We ran r2SCAN+SOC on a (10-11)-oriented surface of rhombohedral Au3AgSn3 (space group #148) (d_slab = 12.9 Å) and found that its D(E) averaged from about 0.2 eV below to about 0.2 eV above E_F is 0.425 states/eV per atom.
When Ga substituting for Ni (next to 7 Al, 1 Cu and 6 Ni) in Ni6CuAl5 (space group C2/m) (1 in 12) is calculated with r2SCAN+rVV10, the D(E) averaged from about 0.4 eV below to about 0.4 eV above E_F is 0.411 states/eV per atom.
We ran DFT (PBEsol) on a (010)-oriented surface of alpha-lithium iridate (space group #12) (d_slab = 4.2 Å) and found that its vacuum work function is 4.3 eV.
When the (010) surface of Rh2Pd13 (space group P-1) (11.6 Å film) is calculated with DFT (PBEsol), the D(E) averaged from about 0.2 eV below to about 0.2 eV above E_F is 2.063 states/eV per atom and the max. atomic spin moment m_s is 0.000 μ_B.
When a (010)-oriented surface of orthorhombic sodium nickel oxide (space group #59) (d_slab = 4.5 Å) is calculated with DFT (r2SCAN), the vacuum work function is 4.1 eV.
We ran hybrid DFT (HSE06) on a Ti_Co center in L12-ordered CoPt3 (1 in every 8 substituted) and found that its substitution energy is -2.7 eV.
We ran HISS on Rh8PbGe5Si2 (space group P1) (close pair) (remark: doubtful: it includes the strain energy of another functional's geometry) and found that its pair interaction energy E_int (negative values indicate attraction) is -0.167 eV.
We ran DFT (PBEsol) on monoclinic Sr2WO5 (space group #5) and found that its formation energy per atom is -2.7 eV/atom.
We ran r2SCAN+rVV10 on a neutral Se vacancy in Rb2FeSe2O6 (space group R-3m) (44-atom cell) (remark: doubtful: the moment doesn't fit the electron count, so bands are partly filled on this k-mesh) and found that its net spin magnetisation per cell is 19.27 μ_B and its max. atomic spin moment m_s is 3.957 μ_B.
We ran SG4 on hexagonal TiCu3Al2 (space group #194) (remark: doubtful: it includes the strain energy of another functional's geometry) and found that its formation energy per atom is -0.3 eV/atom.
When cubic KSrRhH6 (space group #216) is calculated with rev-vdW-DF2, the CBM effective mass is 0.60 mₑ.
We ran SevenNet-0+D3(BJ) (machine-learned potential) on a neutral F vacancy (site 3 of 6) in a sheet of ZnBi2F12 (30-atom cell, from the pure elements) and found that its defect formation enthalpy ΔH_f is 1.5 eV.
When a Nb_Ta center in tetragonal YTaGe (space group #139) (1 in every 10 substituted) is calculated with optB88-vdW (remark: doubtful: it includes the strain energy of another functional's geometry), the substitution energy is -0.2 eV.
We ran DFT (r2SCAN) on cubic Ag3BiSe4 (space group #215) and found that its calculated energy gap is 0.0 eV.
When Hf substituting for Zr (8-fold site) in Zr5Ge3N (space group P63/mcm) (3.33% Hf) is calculated with DFT (r2SCAN), the D(E) averaged from about 0.4 eV below to about 0.4 eV above E_F is 0.419 states/eV per atom.
We ran DFT (PBEsol) on the (110) surface of Fe2PtPd (space group P4/mmm) (3.8 Å film) (remark: doubtful) and found that its D(E) averaged from about 0.2 eV below to about 0.2 eV above E_F is 1.066 states/eV per atom.